{"compound": "Pb5SnTe6", "space_group": "C2/m", "system": "(010) surface, 6.8 Å film", "method": "DFT (PBEsol)", "WF [eV]": 4.20}
{"compound": "Bi5Sb7", "system": "thin film exposing the (010) face, approximately 13 Å in thickness, {11-20}-oriented in the parent hexagonal frame, phosphorus in place of the outermost antimony", "method": "HSE06 hybrid DFT", "ionization potential (IP) [eV]": 4.78}
{"compound": "TlK2PO4", "space_group": "Imm2", "system": "(100) surface plane, slab thickness = 11.3 Å", "method": "r2SCAN meta-GGA", "calculated energy band gap [eV]": 3.97}
{"compound": "Ga4Ti2Tb", "space_group": "I4/mmm", "system": "(101) surface plane, slab thickness = 4.2 Å", "method": "DFT (PBEsol)", "WF [eV]": 4.45}
{"compound": "MnKTe2", "space_group": "I-4m2", "system": "(100) surface plane, slab thickness = 8.5 Å", "method": "DFT (PBEsol)", "WF [eV]": 4.24}
{"compound": "AlFe5V4", "space_group": "P4/mmm", "method": "PET-OMat-S (machine-learned potential)", "frequency of the lowest Γ-point optical mode (negative values denote imaginary frequencies) [cm-1]": 79.59}
{"compound": "In6GaAlN6As2", "space_group": "Cm", "method": "SCAN", "remark": "doubtful: it includes the strain energy of another functional's geometry", "formation energy [eV per atom]": -0.15}
{"compound": "IrScY", "space_group": "Pnma", "method": "r2SCAN+rVV10", "remark": "doubtful: it includes the strain energy of another functional's geometry", "formation energy [eV per atom]": -0.84}
{"compound": "ZnCo2Si", "space_group": "Fm-3m", "method": "DFT (PBEsol)", "Poisson's ratio ν_H in the Hill approximation": 0.344, "longitudinal wave speed c_L in a polycrystal [km s⁻¹]": 6.373, "isotropic aggregate V_S [km s⁻¹]": 3.112, "Debye temperature Θ_D from the average sound velocity [K]": 472.1}
{"compound": "TiCsTe2", "space_group": "C2/c", "method": "DFT (PBEsol)", "Debye temperature Θ_D from the average sound velocity [K]": 113.0}
{"compound": "Sc2S2Te", "space_group": "Immm", "method": "MACE-MPA-0 (machine-learned potential)", "volume per atom [Å³/atom]": 25.4}
{"compound": "gamma-lithium orthothiophosphate", "system": "Br replacing S (Br_S) (site 2 of 3), on 1 of 16 sublattice sites", "method": "DFT (PBEsol)", "ΔE_sub [eV]": 0.41}
{"compound": "InScO3", "space_group": "R3m", "method": "r2SCAN meta-GGA", "length of lattice vector a [Å]": 3.437, "lattice constant c [Å]": 18.94, "ρ_calc [g/cm^3]": 5.343, "avg. NN distance r_NN [Å]": 2.088, "minimum nearest-neighbour distance [Å]": 1.985}
{"compound": "Co4Cr", "space_group": "C2/m", "system": "neutral Cr on the Co site (Cr_Co), supercell size: 30 atoms", "method": "r2SCAN meta-GGA", "remark": "doubtful: the cells may be in different spin or electronic states, so their differences needn't come from the stated change", "density of states N(E) averaged over approximately E_F ± 0.4 eV [states/eV per atom]": 0.941, "spin polarization near E_F [%]": -44.25, "total magnetic moment per cell [μ_B]": 34.45, "maximum spin magnetic moment on a single atom [μ_B]": 2.635}
{"compound": "PdNbZr2", "space_group": "P4/mmm", "method": "HISS", "calculated energy band gap [eV]": 0.00}
{"compound": "BaMg2AuZn", "space_group": "I4mm", "system": "(100) surface, 4.5 Å film", "method": "optB88-vdW", "density of states N(E) averaged over approximately E_F ± 0.2 eV [states/eV per atom]": 0.669}
{"compound": "Mn3Cd2O8", "space_group": "C2/m", "system": "(110) surface plane, slab thickness = 5.0 Å", "method": "HSE06 hybrid DFT", "remark": "not the ground state", "avg. NN distance r_NN [Å]": 1.859, "distance between the top and bottom atomic planes of the slab [Å]": 3.920, "minimum nearest-neighbour distance [Å]": 1.684}
{"compound": "W4Cr3CN6", "space_group": "P3m1", "method": "PET-OMat-S (machine-learned potential)", "single-crystal elastic constant C11 [GPa]": 527.1, "single-crystal elastic constant C12 [GPa]": 150.4, "single-crystal elastic constant C13 [GPa]": 123.3, "single-crystal elastic constant C33 [GPa]": 657.5, "single-crystal elastic constant C44 [GPa]": -62.61}
{"compound": "chromium tetraboride (CrB4)", "space_group": "Immm", "system": "P replacing B (P_B), on 1 of 24 sublattice sites", "method": "r2SCAN meta-GGA", "ΔE_sub [eV]": 1.67}
{"compound": "Zn3Au2Sc2", "system": "thin film exposing the (100) face, roughly 9 angstroms thick, using the ordered phase's crystallographic axes", "method": "HSE06 hybrid DFT", "density of states N(E) averaged over approximately E_F ± 0.2 eV [states/eV per atom]": 0.476}
{"compound": "ScSb3Se4Te2", "space_group": "Pm", "system": "sheet, 2 layers", "method": "MVS", "remark": "doubtful", "conduction band minimum below the vacuum level [eV]": 3.53}
{"compound": "Ca3MgIn4", "space_group": "P4/mmm", "system": "(110) surface, 13.1 Å film", "method": "r2SCAN+D3(BJ)", "remark": "doubtful: the cell's symmetry or starting geometry may have kept it from a lower structure", "WF [eV]": 3.37}
{"compound": "SnMgP", "space_group": "P4/nmm", "system": "(100) surface plane, slab thickness = 8.8 Å", "method": "r2SCAN+SOC", "WF [eV]": 3.60}
{"compound": "NiFe15", "space_group": "Pm-3m", "method": "r2SCAN meta-GGA", "density of states N(E) averaged over approximately E_F ± 0.4 eV [states/eV per atom]": 0.650, "spin polarization near E_F [%]": -56.51, "maximum spin magnetic moment on a single atom [μ_B]": 2.832}